DFT results

According to r2SCAN+rVV10, Be8Hf9Te8 [P-3m1] has a compression modulus of 67 GPa. At the r²SCAN level, Zn$_2$Ga$_2$O$_5$ [Cmcm] shows a compression modulus of 68 GPa. At the r²SCAN level, HfZr2PS4 [R-3m] shows a compression modulus of 33 GPa. According to r²SCAN, BaV$_4$O$_{10}$ [C2/m] has a compression modulus of 107 GPa. At the r²SCAN level, Sr5CaIr4O18 [Pc] shows a compression modulus of 44 GPa. According to r²SCAN, Ga(OH)$_2$Cl [P1] has a compression modulus of 54 GPa. According to r²SCAN, V$_2$CN [P6$_3$/mmc] has a compression modulus of 314 GPa. According to r²SCAN, Ca$_2$YCuS$_4$ [Pnma] has a compression modulus of 60 GPa. At the r2SCAN+rVV10 level, CeNi$_3$ [P6$_3$/mmc] shows a compression modulus of 142 GPa. According to r²SCAN, Cu4Pd12S7 [I-43m] has a compression modulus of 117 GPa. At the r²SCAN level, LiIrPd$_3$CdZn$_2$ [Cmme] shows a compression modulus of 144 GPa. According to r²SCAN, LaAgTa2O7 [P4122] has a compression modulus of 179 GPa.